Q: What does AM05 give for Mg3GeN (Pm-3m, No. 221)?
A: The density of states within about 0.2 eV of the Fermi level is 0.564 states/eV per atom.

Task: estimate the r2SCAN meta-GGA result for PtNi3Al4 (Im-3m, No. 229).
Answer: density of states within about 0.2 eV of the Fermi level 0.386 states/eV per atom

Q: What does optB86b-vdW give for HfAuAgZn (F-43m, No. 216)?
A: The density of states within about 0.2 eV of the Fermi level is 0.370 states/eV per atom and the mean Fermi velocity is 6.291 10⁵ m/s.

Task: estimate the GGA-PBEsol result for TaZn5 (P-62m, No. 189) (in the unit cell of TaAu5).
Answer: density of states within about 0.2 eV of the Fermi level 0.793 states/eV per atom, Drude plasma energy (mean over directions) 4.324 eV, Drude plasma energy (in the basal plane) 3.890 eV, Drude plasma energy (along c) 5.081 eV, resistivity times mean free path, ρλ (mean over directions) 10.49 10⁻¹⁶ Ω m² and resistivity times mean free path, ρλ (in the basal plane) 13.12 10⁻¹⁶ Ω m²

Q: What does HISS give for BaRuPb2O6 (R-3, No. 148) (in the unit cell of CaRuPb2O6)?
A: The density of states within about 0.2 eV of the Fermi level is 0.156 states/eV per atom, the spin polarisation near the Fermi level is 100 % and the largest spin moment on one atom is 1.697 μB.

Q: What does DFT-LDA give for NiAuIn4 (P4/mmm, No. 123)?
A: The density of states within about 0.2 eV of the Fermi level is 0.350 states/eV per atom.

Task: estimate the GGA-PBEsol result for Ag2HgSiSe2Te2 (Fmm2, No. 42).
Answer: density of states within about 0.2 eV of the Fermi level 0.060 states/eV per atom

Task: estimate the HSE06 hybrid DFT result for Sc2HfAu (P4/mmm, No. 123) (in the unit cell of Sc2HfCu).
Answer: density of states within about 0.2 eV of the Fermi level 0.778 states/eV per atom and mean Fermi velocity 3.293 10⁵ m/s